Relaxed structures from a DFT study of the reaction O-Ge(OEt)3* + Se(SiMe3)2 → O-Ge(OEt)2(Se(SiMe3))* + SiMe3(OEt) (ligand swap with a co-reactant; following O-H* + Ge(OEt)4 → O-Ge(OEt)3* + EtOH; the grafted Ge is bonded to one O of the surface) on α-cristobalite SiO2(101) with 4.9 single silanols per nm²

They can include metastable forms, forms that only their symmetry keeps from distorting, and reference structures, such as a clean host or a free molecule. Many lattices were held, and may come from another functional. Learned potentials proposed many of the starting structures, and made any amorphous part.

A slab (12 C, 1 Ge, 48 H, 67 O, 1 Se and 34 Si atoms), relaxed in r2SCAN+rVV10 with the first 40 atoms held:
163
Lattice="12.8567 0 0 -2.0524 12.6918 0 0 0 30" pbc="T T F"
H 7.08 2.814 6
H 3.353 5.987 6
H -0.375 9.16 6
H 8.755 12.333 6
H 1.73 0.184 6.474
H 10.859 3.357 6.474
H 7.132 6.53 6.474
H 3.405 9.703 6.474
O 5.86 1.102 7.332
O 2.133 4.275 7.332
O 11.262 7.448 7.332
O 7.535 10.621 7.332
Si 6.589 2.542 7.355
Si 2.862 5.715 7.355
Si -0.866 8.888 7.355
Si 8.264 12.061 7.355
Si 2.254 0.294 7.843
O 9.266 0.518 7.774
Si 11.383 3.467 7.843
O 5.539 3.691 7.774
Si 7.656 6.64 7.843
O 1.812 6.864 7.774
Si 3.929 9.813 7.843
O 10.942 10.037 7.774
O 0 2.816 7.898
O 9.129 5.989 7.898
O 5.402 9.162 7.898
O 1.675 12.335 7.898
Si 5.232 0.017 8.345
O 2.383 1.84 8.29
Si 1.505 3.19 8.345
O 11.512 5.013 8.29
Si 10.634 6.363 8.345
O 7.785 8.186 8.29
Si 6.907 9.536 8.345
O 4.058 11.358 8.29
O 7.806 2.577 8.414
O 4.078 5.75 8.414
O 0.351 8.923 8.414
O 9.48 12.096 8.414
Si 9.104 1.721 8.846
Si 5.381 4.891 8.844
O 10.41 2.673 8.867
O 6.679 5.852 8.866
Si 1.652 8.066 8.858
O 2.955 9.021 8.866
Si 10.775 11.238 8.852
O -0.773 12.188 8.869
O 5.244 0.639 9.835
O 1.544 3.811 9.835
O 10.686 7.016 9.817
O 6.92 10.174 9.83
O 8.882 1.152 10.34
O 5.217 4.271 10.324
O 10.524 10.673 10.343
O 1.479 7.504 10.368
O 9.27 5.305 11.2
Si 4.61 0.405 11.301
O 0.15 2.126 11.286
Si 0.921 3.549 11.298
Si 10.027 6.735 11.254
O 5.468 8.539 11.275
Si 6.28 9.938 11.29
O 1.783 11.675 11.302
O -0.121 4.744 11.629
O 8.981 7.913 11.6
O 3.611 1.621 11.656
O 5.289 11.154 11.662
Si 9.445 1.342 11.843
Si 5.729 4.514 11.838
Si 1.959 7.689 11.907
Si 11.072 10.825 11.859
O 10.905 0.679 11.978
O -0.314 10.177 11.95
O 7.204 3.901 12.096
O 5.851 6.091 12.145
O 3.432 7.072 12.149
O 9.598 2.901 12.247
Si 8.751 4.272 12.341
O 2.053 9.244 12.342
O -1.653 12.37 12.313
O 5.805 0.45 12.396
Si 12.427 1.065 12.37
O 2.085 3.605 12.418
O 11.184 6.753 12.386
Si 4.988 7.436 12.366
O 7.463 9.923 12.396
Si 1.185 10.615 12.381
Si 8.77 9.042 12.742
O 8.415 0.597 12.842
Si 3.42 2.762 12.799
O 4.695 3.769 12.82
Si -0.357 5.883 12.753
O 0.914 6.878 12.849
O 10.055 10.018 12.836
Si 5.08 12.305 12.778
O 12.522 1.757 13.836
O 8.973 4.968 13.806
O 1.199 11.313 13.828
O 5.239 7.988 13.874
H 9.89 4.948 14.122
H 6.167 8.096 14.132
O -0.73 5.176 14.179
O 8.434 8.309 14.164
O 4.888 11.619 14.231
O 3.178 2.157 14.265
H -0.35 4.301 14.336
H 8.755 7.404 14.263
H 6.684 2.582 14.359
H 0.152 1.258 14.527
H 3.774 1.48 14.636
H 1.686 10.959 14.604
H 1.573 8.499 15.031
C 6.959 2.433 15.406
H 3.967 9.137 15.359
H 7.779 1.707 15.451
H -0.575 9.948 15.453
H 10.535 10.157 15.489
O 5.153 0.788 15.637
H 1.421 3.614 15.576
H 6.332 9.936 15.634
Ge 3.989 11.968 15.696
H 7.338 3.382 15.795
O 2.74 10.739 15.92
C 2.046 8.435 16.015
H 6.865 12.35 15.976
H 11.296 2.34 16.15
H 2.394 7.406 16.144
C 3.217 9.378 16.118
C -1.446 9.963 16.114
C 5.764 1.973 16.207
H 4.97 2.724 16.187
Se 1.44 0.463 16.313
H 7.899 10.124 16.417
H 11.298 8.966 16.555
C 6.824 10.273 16.551
C 1.374 3.718 16.664
H 1.294 8.649 16.779
C 6.512 11.729 16.81
H 0.842 4.644 16.907
H 2.408 3.814 17.008
O 5.108 11.948 17.041
H 3.684 9.324 17.108
H 6.031 1.773 17.249
C 11.55 2.336 17.214
H 6.488 9.65 17.384
Si -1.269 11.262 17.439
Si 0.546 2.242 17.457
H 9.19 11.805 17.636
H 11.033 1.493 17.68
H 11.159 3.258 17.66
H 7.002 12.082 17.722
H 1.052 10.776 18.129
C 9.962 11.475 18.333
C 0.09 10.834 18.646
H 9.643 10.516 18.756
H -0.104 9.871 19.131
H 10.017 12.2 19.149
C 0.972 2.167 19.275
H 2.055 2.107 19.414
H 0.175 11.596 19.427
H 0.52 1.306 19.774
H 0.615 3.069 19.783

A slab (6 C, 1 Ge, 30 H, 67 O and 32 Si atoms), relaxed in r2SCAN+rVV10 with the first 40 atoms held:
136
Lattice="12.8567 0 0 -2.0524 12.6918 0 0 0 30" pbc="T T F"
H 7.08 2.814 6
H 3.353 5.987 6
H -0.375 9.16 6
H 8.755 12.333 6
H 1.73 0.184 6.474
H 10.859 3.357 6.474
H 7.132 6.53 6.474
H 3.405 9.703 6.474
O 5.86 1.102 7.332
O 2.133 4.275 7.332
O 11.262 7.448 7.332
O 7.535 10.621 7.332
Si 6.589 2.542 7.355
Si 2.862 5.715 7.355
Si -0.866 8.888 7.355
Si 8.264 12.061 7.355
Si 2.254 0.294 7.843
O 9.266 0.518 7.774
Si 11.383 3.467 7.843
O 5.539 3.691 7.774
Si 7.656 6.64 7.843
O 1.812 6.864 7.774
Si 3.929 9.813 7.843
O 10.942 10.037 7.774
O 0 2.816 7.898
O 9.129 5.989 7.898
O 5.402 9.162 7.898
O 1.675 12.335 7.898
Si 5.232 0.017 8.345
O 2.383 1.84 8.29
Si 1.505 3.19 8.345
O 11.512 5.013 8.29
Si 10.634 6.363 8.345
O 7.785 8.186 8.29
Si 6.907 9.536 8.345
O 4.058 11.358 8.29
O 7.806 2.577 8.414
O 4.078 5.75 8.414
O 0.351 8.923 8.414
O 9.48 12.096 8.414
Si 5.379 4.891 8.848
Si 10.775 11.237 8.849
Si 9.109 1.721 8.85
O 10.409 2.679 8.866
O 6.679 5.849 8.866
Si 1.652 8.067 8.859
O 2.956 9.021 8.866
O -0.774 12.187 8.869
O 5.24 0.649 9.83
O 1.543 3.827 9.827
O 10.673 7.018 9.818
O 6.913 10.173 9.829
O 5.194 4.278 10.331
O 10.512 10.657 10.333
O 8.946 1.147 10.352
O 1.476 7.514 10.37
O 0.124 2.137 11.247
O 9.21 5.346 11.202
Si 4.589 0.406 11.287
Si 0.891 3.564 11.275
Si 10 6.76 11.255
O 5.471 8.546 11.3
Si 6.271 9.954 11.291
O 1.768 11.674 11.275
O 3.577 1.616 11.636
O -0.144 4.762 11.606
O 8.977 7.957 11.604
O 5.275 11.175 11.639
Si 11.066 10.829 11.843
Si 9.445 1.377 11.876
Si 5.687 4.513 11.854
Si 1.943 7.706 11.913
O -0.324 10.175 11.937
O 10.906 0.751 12.145
O 7.165 3.908 12.109
O 9.567 2.946 12.242
O 5.804 6.086 12.178
O 3.415 7.093 12.164
O -1.642 12.387 12.244
Si 8.707 4.307 12.345
O 5.777 0.461 12.387
Si 12.466 1.088 12.38
O 2.044 3.599 12.408
O 11.156 6.755 12.388
Si 4.97 7.451 12.391
O 2.039 9.26 12.352
O 7.457 9.97 12.391
Si 1.169 10.629 12.371
Si -0.378 5.892 12.743
Si 8.759 9.083 12.749
O 8.38 0.629 12.833
Si 3.372 2.748 12.783
O 4.654 3.744 12.831
O 0.89 6.89 12.841
O 10.049 10.053 12.842
Si 5.058 12.32 12.761
O -0.142 1.75 13.849
O 8.927 5.002 13.809
O 1.171 11.363 13.8
O 5.216 8.009 13.896
H 9.839 4.971 14.135
H 6.14 8.159 14.148
H 0.763 1.678 14.189
O 3.055 2.099 14.232
O -0.735 5.173 14.164
O 8.397 8.36 14.167
O 4.862 11.624 14.206
H 6.676 2.662 14.349
H -0.347 4.304 14.323
H 8.731 7.463 14.292
H 3.704 1.488 14.632
H 1.654 11.03 14.588
H 1.432 8.626 15.084
H 7.238 12.466 15.23
H 3.855 9.166 15.317
H 7.779 1.785 15.432
C 6.958 2.508 15.393
O 5.16 0.852 15.623
Ge 3.995 12.029 15.677
H 7.332 3.457 15.787
O 2.718 10.828 15.894
C 1.923 8.57 16.059
C 3.145 9.453 16.099
C 5.771 2.038 16.198
H 4.973 2.785 16.194
H 2.214 7.529 16.223
H 6.226 10.401 16.2
H 8.417 11.591 16.213
C 7.479 12.152 16.248
H 1.206 8.86 16.83
C 6.384 11.287 16.827
H 9.686 0.35 16.865
O 5.148 12.021 16.989
H 3.643 9.392 17.074
H 6.047 1.83 17.237
H 6.645 10.943 17.832

A slab (6 C, 1 Ge, 30 H, 67 O and 32 Si atoms), relaxed in r2SCAN+rVV10 with the first 40 atoms held:
136
Lattice="12.8567 0 0 -2.0524 12.6918 0 0 0 30" pbc="T T F"
H 7.08 2.814 6
H 3.353 5.987 6
H -0.375 9.16 6
H 8.755 12.333 6
H 1.73 0.184 6.474
H 10.859 3.357 6.474
H 7.132 6.53 6.474
H 3.405 9.703 6.474
O 5.86 1.102 7.332
O 2.133 4.275 7.332
O 11.262 7.448 7.332
O 7.535 10.621 7.332
Si 6.589 2.542 7.355
Si 2.862 5.715 7.355
Si -0.866 8.888 7.355
Si 8.264 12.061 7.355
Si 2.254 0.294 7.843
O 9.266 0.518 7.774
Si 11.383 3.467 7.843
O 5.539 3.691 7.774
Si 7.656 6.64 7.843
O 1.812 6.864 7.774
Si 3.929 9.813 7.843
O 10.942 10.037 7.774
O 0 2.816 7.898
O 9.129 5.989 7.898
O 5.402 9.162 7.898
O 1.675 12.335 7.898
Si 5.232 0.017 8.345
O 2.383 1.84 8.29
Si 1.505 3.19 8.345
O 11.512 5.013 8.29
Si 10.634 6.363 8.345
O 7.785 8.186 8.29
Si 6.907 9.536 8.345
O 4.058 11.358 8.29
O 7.806 2.577 8.414
O 4.078 5.75 8.414
O 0.351 8.923 8.414
O 9.48 12.096 8.414
Si 5.378 4.89 8.848
Si 10.775 11.237 8.85
Si 9.109 1.721 8.85
O 10.409 2.679 8.866
O 6.679 5.849 8.866
Si 1.652 8.067 8.858
O 2.956 9.021 8.866
O -0.774 12.188 8.869
O 5.24 0.647 9.83
O 1.543 3.833 9.823
O 10.679 7.016 9.818
O 6.907 10.172 9.832
O 5.194 4.277 10.332
O 10.516 10.659 10.334
O 8.944 1.15 10.353
O 1.475 7.513 10.369
O 0.13 2.137 11.239
O 9.204 5.349 11.198
Si 9.999 6.76 11.25
Si 4.594 0.41 11.29
Si 0.89 3.568 11.27
O 5.463 8.551 11.306
Si 6.27 9.955 11.297
O 1.776 11.676 11.29
O 3.58 1.62 11.633
O -0.15 4.762 11.601
O 8.979 7.961 11.586
O 5.283 11.18 11.659
Si 11.068 10.83 11.846
Si 9.449 1.384 11.875
Si 5.685 4.513 11.855
Si 1.94 7.702 11.912
O -0.321 10.18 11.944
O 10.91 0.759 12.137
O 7.163 3.909 12.112
O 9.57 2.954 12.238
O 5.804 6.087 12.175
O 3.411 7.087 12.163
O -1.642 12.388 12.248
Si 8.705 4.311 12.343
O 5.786 0.474 12.385
Si 12.47 1.092 12.374
O 2.044 3.607 12.402
O 11.15 6.754 12.388
Si 4.966 7.45 12.391
O 2.039 9.255 12.352
O 7.459 9.962 12.397
Si 1.174 10.627 12.38
Si -0.383 5.89 12.74
Si 8.763 9.075 12.744
O 8.389 0.64 12.84
Si 3.367 2.751 12.779
O 4.651 3.745 12.833
O 0.885 6.888 12.839
O 10.05 10.05 12.841
Si 5.064 12.335 12.771
O -0.139 1.764 13.84
O 8.927 5.009 13.806
O 1.185 11.354 13.813
O 5.212 7.999 13.9
H 9.84 4.977 14.13
H 0.769 1.698 14.177
O 3.034 2.097 14.221
O -0.741 5.168 14.16
H 6.137 8.124 14.158
O 8.415 8.329 14.153
O 4.865 11.659 14.225
H 6.64 2.634 14.318
H -0.357 4.295 14.314
H 8.735 7.423 14.253
H 3.672 1.472 14.621
H 1.652 11.005 14.603
H 1.529 8.582 15.07
H 7.72 1.785 15.442
C 6.896 2.504 15.371
H 3.923 9.186 15.394
O 5.102 0.846 15.6
H 6.379 10.04 15.659
Ge 3.974 12.041 15.688
H 7.261 3.462 15.752
O 2.727 10.82 15.928
H 6.835 12.476 15.891
H 4.893 2.793 16.115
C 1.983 8.542 16.063
C 3.179 9.455 16.149
C 5.692 2.048 16.158
H 2.294 7.51 16.244
H 7.944 10.306 16.426
C 6.866 10.428 16.558
H 1.228 8.815 16.804
C 6.521 11.885 16.761
O 5.113 12.077 17.014
H 3.646 9.408 17.14
H 5.943 1.869 17.209
H 6.55 9.831 17.417
H 7.024 12.29 17.643

A slab (7 C, 1 Ge, 34 H, 66 O, 1 Se and 33 Si atoms), relaxed in r2SCAN+rVV10 with the first 40 atoms held:
142
Lattice="12.8567 0 0 -2.0524 12.6918 0 0 0 30" pbc="T T F"
H 7.08 2.814 6
H 3.353 5.987 6
H -0.375 9.16 6
H 8.755 12.333 6
H 1.73 0.184 6.474
H 10.859 3.357 6.474
H 7.132 6.53 6.474
H 3.405 9.703 6.474
O 5.86 1.102 7.332
O 2.133 4.275 7.332
O 11.262 7.448 7.332
O 7.535 10.621 7.332
Si 6.589 2.542 7.355
Si 2.862 5.715 7.355
Si -0.866 8.888 7.355
Si 8.264 12.061 7.355
Si 2.254 0.295 7.843
O 9.267 0.518 7.774
Si 11.383 3.467 7.843
O 5.539 3.691 7.774
Si 7.656 6.64 7.843
O 1.812 6.864 7.774
Si 3.929 9.813 7.843
O 10.941 10.037 7.774
O 0 2.816 7.898
O 9.129 5.989 7.898
O 5.402 9.162 7.898
O 1.675 12.335 7.898
Si 5.232 0.017 8.345
O 2.383 1.84 8.29
Si 1.505 3.19 8.345
O 11.512 5.013 8.29
Si 10.634 6.363 8.345
O 7.785 8.186 8.29
Si 6.907 9.536 8.345
O 4.058 11.358 8.29
O 7.806 2.577 8.414
O 4.078 5.75 8.414
O 0.351 8.923 8.414
O 9.481 12.096 8.414
Si 9.11 1.723 8.848
Si 1.644 8.064 8.846
O 10.409 2.679 8.863
Si 5.38 4.896 8.852
O 6.682 5.85 8.864
O 2.953 9.014 8.869
Si 10.778 11.238 8.851
O -0.772 12.19 8.866
O 5.251 0.618 9.849
O 1.549 3.834 9.822
O 10.681 7.017 9.815
O 6.926 10.122 9.85
O 1.382 7.468 10.323
O 10.55 10.671 10.344
O 8.945 1.16 10.353
O 5.2 4.339 10.357
O 0.133 2.115 11.206
O 9.184 5.37 11.198
Si 9.999 6.769 11.248
Si 4.623 0.372 11.318
Si 0.885 3.549 11.258
Si 6.295 9.929 11.323
O 1.786 11.649 11.32
O 5.423 8.564 11.37
O -0.169 4.725 11.597
O 8.993 7.981 11.58
O 5.352 11.209 11.616
O 3.612 1.586 11.666
Si 1.913 7.623 11.839
Si 9.45 1.415 11.87
Si 5.675 4.558 11.891
Si 11.086 10.846 11.861
O 3.381 6.97 11.959
O -0.307 10.187 11.994
O 10.905 0.772 12.133
O 7.148 3.934 12.13
O 9.572 2.986 12.225
Si 8.693 4.334 12.347
O 5.788 6.117 12.303
O 2.066 9.176 12.263
O -1.627 12.406 12.268
O 5.792 0.399 12.444
Si 12.465 1.101 12.364
O 2.033 3.57 12.396
O 11.156 6.736 12.379
Si 4.865 7.443 12.406
O 7.466 9.91 12.438
Si 1.218 10.554 12.378
Si -0.394 5.855 12.735
O 8.38 0.701 12.843
Si 3.37 2.742 12.776
O 4.624 3.761 12.826
O 0.889 6.838 12.822
Si 8.806 9.063 12.776
O 10.053 10.091 12.846
Si 5.123 12.316 12.772
O -0.158 1.811 13.818
O 8.9 5.027 13.812
O 4.923 7.965 13.935
O 1.349 11.137 13.881
H 9.819 5.085 14.116
H 0.744 1.752 14.167
O 3.034 2.107 14.235
O -0.742 5.134 14.156
H 8.453 7.372 14.185
O 8.695 8.306 14.203
H 4.336 8.679 14.241
O 5.083 11.569 14.191
H -0.439 4.222 14.261
H 1.982 10.651 14.45
H 6.432 2.801 14.516
H 3.624 1.441 14.618
H 2.416 7.398 15.211
H 7.718 11.578 15.193
H 1.045 8.517 15.342
H 6.411 9.479 15.439
O 3.324 9.897 15.354
C 6.284 3.249 15.502
H 5.254 3.612 15.549
H 6.957 4.111 15.572
H 8.591 0.991 15.663
H 8.769 10.271 15.762
Ge 4.358 11.322 15.758
C 1.875 8.063 15.889
C 7.92 10.903 16.03
C 6.722 10.035 16.33
C 2.794 9.116 16.456
Se 5.077 0.3 16.609
C 8.397 1.377 16.668
H 1.457 7.458 16.698
Si 6.666 2.022 16.835
H 9.087 2.213 16.834
O 5.621 10.824 16.861
H 8.195 11.501 16.903
H 3.632 8.668 17.002
H 6.954 9.304 17.111
H 2.254 9.783 17.14
H 8.622 0.59 17.389
C 6.33 2.701 18.536
H 5.283 2.998 18.649
H 6.948 3.59 18.707
H 6.561 1.969 19.314

A slab (7 C, 1 Ge, 34 H, 66 O, 1 Se and 33 Si atoms), relaxed in r2SCAN+rVV10 with the first 40 atoms held:
142
Lattice="12.8567 0 0 -2.0524 12.6918 0 0 0 30" pbc="T T F"
H 7.08 2.814 6
H 3.353 5.987 6
H -0.375 9.16 6
H 8.755 12.333 6
H 1.73 0.184 6.474
H 10.859 3.357 6.474
H 7.132 6.53 6.474
H 3.405 9.703 6.474
O 5.86 1.102 7.332
O 2.133 4.275 7.332
O 11.262 7.448 7.332
O 7.535 10.621 7.332
Si 6.589 2.542 7.355
Si 2.862 5.715 7.355
Si -0.866 8.888 7.355
Si 8.264 12.061 7.355
Si 2.254 0.295 7.843
O 9.267 0.518 7.774
Si 11.383 3.467 7.843
O 5.539 3.691 7.774
Si 7.656 6.64 7.843
O 1.812 6.864 7.774
Si 3.929 9.813 7.843
O 10.941 10.037 7.774
O 0 2.816 7.898
O 9.129 5.989 7.898
O 5.402 9.162 7.898
O 1.675 12.335 7.898
Si 5.232 0.017 8.345
O 2.383 1.84 8.29
Si 1.505 3.19 8.345
O 11.512 5.013 8.29
Si 10.634 6.363 8.345
O 7.785 8.186 8.29
Si 6.907 9.536 8.345
O 4.058 11.358 8.29
O 7.806 2.577 8.414
O 4.078 5.75 8.414
O 0.351 8.923 8.414
O 9.481 12.096 8.414
Si 9.109 1.722 8.849
Si 1.644 8.064 8.846
Si 10.778 11.238 8.849
O 10.409 2.678 8.864
Si 5.379 4.896 8.853
O 6.682 5.849 8.864
O 2.954 9.014 8.87
O -0.772 12.19 8.866
O 5.256 0.618 9.85
O 1.554 3.831 9.823
O 10.676 7.02 9.815
O 6.928 10.122 9.849
O 1.379 7.469 10.322
O 10.547 10.67 10.34
O 8.944 1.158 10.353
O 5.198 4.339 10.359
O 0.144 2.105 11.202
O 9.209 5.348 11.193
Si 4.631 0.36 11.317
Si 0.895 3.538 11.26
Si 10.008 6.757 11.253
Si 6.302 9.913 11.322
O 1.799 11.634 11.306
O 5.444 8.54 11.36
O -0.161 4.709 11.604
O 8.994 7.956 11.609
O 5.343 11.179 11.627
O 3.617 1.568 11.673
Si 1.917 7.616 11.835
Si 9.452 1.397 11.872
Si 5.682 4.547 11.891
O 3.386 6.963 11.942
Si 11.093 10.841 11.854
O -0.301 10.178 11.973
O 10.912 0.759 12.122
O 7.159 3.929 12.116
O 9.572 2.964 12.242
Si 8.704 4.322 12.343
O 5.789 6.103 12.315
O 2.069 9.166 12.268
O -1.617 12.398 12.266
O 5.799 0.383 12.445
Si 12.471 1.091 12.359
O 2.045 3.557 12.396
O 11.171 6.728 12.376
Si 4.868 7.432 12.399
O 7.475 9.902 12.434
Si 1.221 10.547 12.367
Si -0.383 5.844 12.737
O 8.389 0.666 12.841
Si 3.382 2.728 12.781
O 4.64 3.74 12.829
O 0.902 6.823 12.82
Si 8.815 9.062 12.786
O 10.065 10.085 12.841
Si 5.124 12.29 12.779
O -0.157 1.801 13.813
O 8.91 5.026 13.804
O 4.911 7.966 13.925
O 1.34 11.144 13.865
H 9.829 5.093 14.105
H 0.743 1.74 14.166
O 3.045 2.098 14.243
O -0.733 5.128 14.161
H 8.425 7.42 14.238
O 8.708 8.343 14.233
H 4.297 8.659 14.226
O 5.072 11.552 14.204
H -0.436 4.214 14.264
H 6.6 2.545 14.411
H 1.957 10.648 14.445
H 3.63 1.425 14.62
H 2.4 7.346 15.193
H 1.009 8.444 15.277
O 3.261 9.867 15.327
C 6.529 3.048 15.38
H 7.259 3.864 15.379
H 6.422 9.376 15.394
H 5.528 3.483 15.452
H 8.691 0.624 15.608
C 1.833 8.011 15.849
Ge 4.335 11.252 15.757
H 7.417 10.757 15.875
C 6.724 9.992 16.247
C 2.72 9.084 16.425
C 8.545 1.075 16.594
Se 5.148 0.261 16.675
H 9.298 1.864 16.703
H 1.405 7.408 16.655
Si 6.87 1.866 16.764
O 5.576 10.653 16.838
H 8.275 8.684 16.91
H 3.555 8.657 16.993
H 2.155 9.749 17.091
C 7.372 9.146 17.314
H 8.725 0.314 17.356
H 6.692 8.359 17.649
H 7.645 9.758 18.177
C 6.642 2.663 18.431
H 7.329 3.511 18.528
H 5.625 3.043 18.553
H 6.844 1.963 19.245

A slab (7 C, 1 Ge, 34 H, 66 O, 1 Se and 33 Si atoms), relaxed in r2SCAN+rVV10 with the first 40 atoms held:
142
Lattice="12.8567 0 0 -2.0524 12.6918 0 0 0 30" pbc="T T F"
H 7.08 2.814 6
H 3.353 5.987 6
H -0.375 9.16 6
H 8.755 12.333 6
H 1.73 0.184 6.474
H 10.859 3.357 6.474
H 7.132 6.53 6.474
H 3.405 9.703 6.474
O 5.86 1.102 7.332
O 2.133 4.275 7.332
O 11.262 7.448 7.332
O 7.535 10.621 7.332
Si 6.589 2.542 7.355
Si 2.862 5.715 7.355
Si -0.866 8.888 7.355
Si 8.264 12.061 7.355
Si 2.254 0.295 7.843
O 9.267 0.518 7.774
Si 11.383 3.467 7.843
O 5.539 3.691 7.774
Si 7.656 6.64 7.843
O 1.812 6.864 7.774
Si 3.929 9.813 7.843
O 10.941 10.037 7.774
O 0 2.816 7.898
O 9.129 5.989 7.898
O 5.402 9.162 7.898
O 1.675 12.335 7.898
Si 5.232 0.017 8.345
O 2.383 1.84 8.29
Si 1.505 3.19 8.345
O 11.512 5.013 8.29
Si 10.634 6.363 8.345
O 7.785 8.186 8.29
Si 6.907 9.536 8.345
O 4.058 11.358 8.29
O 7.806 2.577 8.414
O 4.078 5.75 8.414
O 0.351 8.923 8.414
O 9.481 12.096 8.414
Si 9.11 1.724 8.844
O 10.409 2.68 8.863
Si 5.378 4.891 8.857
O 6.68 5.848 8.864
Si 1.646 8.065 8.853
O 2.956 9.014 8.868
Si 10.78 11.238 8.852
O -0.773 12.192 8.866
O 5.274 0.65 9.825
O 1.547 3.838 9.82
O 10.691 7.008 9.816
O 6.874 10.119 9.862
O 8.951 1.15 10.342
O 1.397 7.502 10.345
O 10.559 10.677 10.349
O 5.196 4.309 10.355
O 0.131 2.127 11.21
O 9.163 5.374 11.195
Si 9.997 6.763 11.241
O 1.832 11.626 11.245
Si 4.625 0.372 11.271
Si 0.887 3.559 11.258
Si 6.3 9.922 11.365
O 5.491 8.528 11.469
O 3.567 1.553 11.594
O -0.16 4.738 11.602
O 9.003 7.99 11.554
O 5.324 11.156 11.747
Si 9.453 1.415 11.857
Si 5.661 4.501 11.897
Si 1.92 7.653 11.869
Si -1.753 10.856 11.865
O 3.381 6.987 11.987
O -0.279 10.227 12.001
O 10.906 0.774 12.135
O 7.147 3.901 12.136
O 9.582 2.987 12.204
Si 8.686 4.324 12.337
O 5.756 6.054 12.313
O 2.062 9.201 12.319
O -1.631 12.416 12.277
O 5.788 0.443 12.391
Si 12.462 1.113 12.367
O 2.046 3.574 12.388
O 11.142 6.731 12.383
O 7.517 9.949 12.434
Si 1.25 10.6 12.368
Si 4.87 7.406 12.468
Si 3.352 2.681 12.738
Si -0.394 5.868 12.74
O 8.382 0.701 12.82
O 4.63 3.667 12.831
O 0.878 6.859 12.83
Si 8.831 9.061 12.759
Si 5.092 12.355 12.809
O 10.093 10.069 12.851
O -0.161 1.824 13.821
O 8.91 5.013 13.807
O 1.383 11.332 13.808
O 4.779 7.872 13.999
H 0.752 1.791 14.146
O 2.994 1.937 14.147
H 9.834 5.047 14.101
H 8.614 7.306 14.119
H 3.295 1.021 14.234
O -0.752 5.138 14.156
O 8.658 8.27 14.165
H -0.436 4.231 14.264
O 4.93 11.864 14.32
H 5.363 8.468 14.502
H 1.986 10.927 14.477
H 6.119 1.749 14.661
H 2.159 7.836 15.043
H 8.086 10.734 15.019
H 9.219 0.953 15.128
H 6.489 3.373 15.232
H 9.394 2.66 15.528
H 0.822 8.932 15.459
C 6.205 2.365 15.558
O 3.109 10.272 15.574
O 5.804 9.632 15.81
Ge 4.7 11.02 15.818
C 9.176 1.671 15.949
C 1.673 8.373 15.859
H 5.218 2.427 16.023
C 7.982 10.731 16.106
H 7.479 8.653 16.366
H 7.621 11.711 16.423
C 2.659 9.292 16.535
H 8.972 10.576 16.542
H 1.29 7.642 16.577
C 7.042 9.635 16.551
H 9.96 1.43 16.672
Si 7.495 1.744 16.738
H 3.522 8.721 16.897
H 2.204 9.818 17.383
H 6.818 9.725 17.621
Se 4.826 12.376 17.677
H 7.837 3.806 18.018
C 7.539 2.786 18.285
H 6.559 2.839 18.766
H 8.259 2.405 19.013
